Calculated properties

## rhombohedral LaYBiTe(11-20) surface (R3m, no. 160), 6.7-Å-thick slab
HSE06 hybrid DFT results
calculated band gap: 0.0 eV

## trigonal Fe2Si (P-3m1, no. 164)
GGA-PBEsol results
N(E) within ~0.4 eV of EF: 0.671 states/eV per atom
degree of spin polarisation around EF: 22.53 %
largest local magnetic moment (spin contribution): 2.551 Bohr magnetons

## monoclinic PtCu2Al(010) surface (C2/m, no. 12), 4.2-Å-thick slab
DFT-LDA results
N(E) within ~0.2 eV of EF: 0.632 states/eV per atom

## rhombohedral Na3LuCl6 (R-3, no. 148)
PET-OMAD-S (machine-learned potential) results
shear modulus (VRH average): 10.42 GPa
E_VRH: 27.42 GPa
C11: 35.58 GPa
C12: 17.53 GPa
C13: 18.91 GPa
C33: 42.65 GPa

## Cd4S3Se (Pmn21), (110) surface, 10.9 Å film
HISS results
VBM depth below vacuum: 6.9 eV

## InAl3P3As (R3m), neutral P vacancy (next to 1 Al and 3 In), 32-atom cell
HSE06 hybrid DFT results
calculated largest Eg near the Fermi energy: 0.989 eV
calculated energy gap between occupied and unoccupied states: 0.000 eV

## D019 MoIr3, Si-for-Ir substitution, substituted fraction x = 1/18
SCAN+rVV10 results
remark: doubtful: it includes the strain energy of another functional's geometry
ΔE_sub: 0.5 eV

## SrLa5Au6 (Cmmm)
r2SCAN meta-GGA results
ΔHf: -0.8 eV/atom

## stannite-type Ag2ZnSnS4, Cr-for-Ag substitution, 25% Cr doping
r2SCAN meta-GGA results
calculated energy gap between occupied and unoccupied states: 0.000 eV

## tetragonal W5MoAl2 (P-4m2, no. 115)
r2SCAN meta-GGA results
calculated band gap: 0.0 eV

## monoclinic Hf4Ti2Al3C3 (C2/c, no. 15), neutral C-site vacancy (site 1 of 2), simulation box of 24 atoms
r2SCAN meta-GGA results
average displacement of first-nearest-neighbor atoms away from the defect site: 0.066 angstrom
largest host-atom relaxation distance: 0.104 angstrom

## tetragonal TaVO5(100) surface (P4/n, no. 85), 10.2-Å-thick slab
sX-LDA results
remark: doubtful: the cell's symmetry or starting geometry may have kept it from a lower structure
conduction band minimum below the vacuum level: 6.0 eV